[DFT-r2SCAN] CaMnIrGe2 in I-4m2, (1 0 0) face, t_film = 8.0 Å: average nearest-neighbor distance ⟨d_NN⟩ = 2.561 angstrom, extent of the slab's atomic coordinates along the surface normal = 6.604 angstrom, minimum interatomic distance = 2.400 angstrom
[DFT-r2SCAN] Pd2AuTe6 in P-31m, (11-20) surface, 14.2 Å film: average nearest-neighbor distance ⟨d_NN⟩ = 2.680 angstrom, extent of the slab's atomic coordinates along the surface normal = 13.17 angstrom, minimum interatomic distance = 2.659 angstrom
[DFT-r2SCAN] Mo2C in Pnnm, (0 0 1) face, t_film = 10.5 Å: average nearest-neighbor distance ⟨d_NN⟩ = 2.073 angstrom, extent of the slab's atomic coordinates along the surface normal = 9.127 angstrom, minimum interatomic distance = 2.006 angstrom
[DFT-r2SCAN] Cs3BP2 in C2/c, (1 1 0) face, t_film = 6.6 Å: average nearest-neighbor distance ⟨d_NN⟩ = 2.599 angstrom, extent of the slab's atomic coordinates along the surface normal = 4.742 angstrom, minimum interatomic distance = 1.763 angstrom
[DFT-PBEsol] PrNiGe2 in Cmcm, (0 0 1) face, t_film = 4.2 Å: average nearest-neighbor distance ⟨d_NN⟩ = 2.516 angstrom, extent of the slab's atomic coordinates along the surface normal = 2.327 angstrom, minimum interatomic distance = 2.330 angstrom
[DFT-PBEsol] Ru3CoAl4, (100) film, about 8 Å thick ({110} on the underlying cubic axes), with Si for the outermost Al: average nearest-neighbor distance ⟨d_NN⟩ = 2.461 angstrom, vertical distance between the top and bottom atoms = 6.256 angstrom, distance from a substituted site to the nearest host atom in the film = 2.404 angstrom
[DFT-HSE06] Mg2ZnS2Se in Cmc2_1, (1 0 0) face, t_film = 6.0 Å: average nearest-neighbor distance ⟨d_NN⟩ = 2.380 angstrom, extent of the slab's atomic coordinates along the surface normal = 4.114 angstrom, minimum interatomic distance = 2.346 angstrom
[DFT-r2SCAN] InSn5 in Cmmm, (0 1 0) face, t_film = 7.2 Å: average nearest-neighbor distance ⟨d_NN⟩ = 3.124 angstrom, extent of the slab's atomic coordinates along the surface normal = 4.440 angstrom, minimum interatomic distance = 3.112 angstrom